crystal  symmetry  theory  result
La2RhPd3Ga4  P-4m2  DFT-r2SCAN  EFG V_zz (La) 2.07 ×10²¹ V/m²; η of the EFG at La 0.27; magnitude of the La quadrupole coupling constant 10.3 MHz; La NQR frequency ν_NQR (highest line) 2.20 MHz; EFG V_zz (Rh) 2.32 ×10²¹ V/m²; η of the EFG at Rh 0.00
trigonal Y2SiBr2  No. 164  r²SCAN+rVV10  EFG V_zz (Y) 1.08 ×10²¹ V/m²; η of the EFG at Y 0.00; EFG V_zz (Si) -0.30 ×10²¹ V/m²; η of the EFG at Si 0.00; EFG V_zz (Br) -1.89 ×10²¹ V/m²; η of the EFG at Br 0.00
trigonal Sc2NH2  No. 164  DFT-r2SCAN  EFG V_zz (Sc) 0.30 ×10²¹ V/m²; η of the EFG at Sc 0.00; magnitude of the Sc quadrupole coupling constant 1.59 MHz; Sc NQR frequency ν_NQR (highest line) 0.340 MHz; EFG V_zz (N) -0.05 ×10²¹ V/m²; η of the EFG at N 0.00
hexagonal Ca6RhGa2  No. 189  DFT-r2SCAN  EFG V_zz (Rh) 4.18 ×10²¹ V/m²; η of the EFG at Rh 0.00; EFG V_zz (Ga) 9.15 ×10²¹ V/m²; η of the EFG at Ga 0.00; magnitude of the Ga quadrupole coupling constant 37.8 MHz; Ga NQR frequency ν_NQR (highest line) 18.9 MHz
tetragonal Ca2Ag2Sn  No. 127  DFT-r2SCAN  EFG V_zz (Ca) 1.24 ×10²¹ V/m²; η of the EFG at Ca 0.55; magnitude of the Ca quadrupole coupling constant 1.23 MHz; Ca NQR frequency ν_NQR (highest line) 0.254 MHz; EFG V_zz (Ag) 9.63 ×10²¹ V/m²; η of the EFG at Ag 0.06
hexagonal La9Sb16Br3  No. 176  r²SCAN+rVV10  EFG V_zz (Br) -7.43 ×10²¹ V/m²; η of the EFG at Br 0.63; magnitude of the Br quadrupole coupling constant 55.4 MHz; Br NQR frequency ν_NQR (highest line) 29.5 MHz
RbK2CoH6  Fm-3m  DFT-r2SCAN  EFG V_zz (Rb) 0.00 ×10²¹ V/m²; EFG V_zz (K) 0.00 ×10²¹ V/m²; EFG V_zz (Co) 0.00 ×10²¹ V/m²; EFG V_zz (H) 1.20 ×10²¹ V/m²; η of the EFG at H 0.00; magnitude of the H quadrupole coupling constant 0.083 MHz
orthorhombic La2ThSe5  No. 62  r²SCAN+rVV10  EFG V_zz (La) 6.77 ×10²¹ V/m²; η of the EFG at La 0.54; magnitude of the La quadrupole coupling constant 33.7 MHz; La NQR frequency ν_NQR (highest line) 7.01 MHz; EFG V_zz (Th) 14.6 ×10²¹ V/m²; η of the EFG at Th 0.38
hexagonal Sm3NiAlS7  No. 173  DFT-r2SCAN  EFG V_zz (Ni) 1.09 ×10²¹ V/m²; η of the EFG at Ni 0.00; magnitude of the Ni quadrupole coupling constant 4.26 MHz; Ni NQR frequency ν_NQR (highest line) 2.13 MHz; EFG V_zz (Al) -0.17 ×10²¹ V/m²; η of the EFG at Al 0.00
Li2AgGeF8  Cmmm  DFT-r2SCAN  EFG V_zz (Ge) -3.66 ×10²¹ V/m²; η of the EFG at Ge 0.18; magnitude of the Ge quadrupole coupling constant 17.3 MHz; Ge NQR frequency ν_NQR (highest line) 2.88 MHz
Ag2Sc2NpS6  C2/m  DFT-r2SCAN  EFG V_zz (Ag) -9.65 ×10²¹ V/m²; η of the EFG at Ag 0.51; EFG V_zz (Sc) 1.02 ×10²¹ V/m²; η of the EFG at Sc 0.34; magnitude of the Sc quadrupole coupling constant 5.41 MHz; Sc NQR frequency ν_NQR (highest line) 1.15 MHz
orthorhombic Na3PuO4(OH)2  No. 43  r²SCAN+U  EFG V_zz (H) 4.09 ×10²¹ V/m²; η of the EFG at H 0.04; magnitude of the H quadrupole coupling constant 0.283 MHz; H NQR frequency ν_NQR (highest line) 0.215 MHz
rhombohedral KLi2SbI6  No. 148  r²SCAN+rVV10  EFG V_zz (K) -0.83 ×10²¹ V/m²; η of the EFG at K 0.00; magnitude of the K quadrupole coupling constant 1.21 MHz; K NQR frequency ν_NQR (highest line) 0.605 MHz; EFG V_zz (Li) 0.00 ×10²¹ V/m²; EFG V_zz (Sb) -0.42 ×10²¹ V/m²
tetragonal Ca2ZrRh4As3  No. 115  DFT-r2SCAN  EFG V_zz (Ca) -0.62 ×10²¹ V/m²; η of the EFG at Ca 0.36; magnitude of the Ca quadrupole coupling constant 0.614 MHz; Ca NQR frequency ν_NQR (highest line) 0.130 MHz; EFG V_zz (Zr) 3.63 ×10²¹ V/m²; η of the EFG at Zr 0.00
orthorhombic Zr2Pd8Si  No. 71  DFT-r2SCAN  EFG V_zz (Zr) -4.04 ×10²¹ V/m²; η of the EFG at Zr 0.72; magnitude of the Zr quadrupole coupling constant 17.2 MHz; Zr NQR frequency ν_NQR (highest line) 4.77 MHz; EFG V_zz (Si) 3.83 ×10²¹ V/m²; η of the EFG at Si 0.59
orthorhombic Ba3Pd2As2  No. 71  r²SCAN+rVV10  EFG V_zz (As) -9.93 ×10²¹ V/m²; η of the EFG at As 0.67; magnitude of the As quadrupole coupling constant 74.6 MHz; As NQR frequency ν_NQR (highest line) 40.0 MHz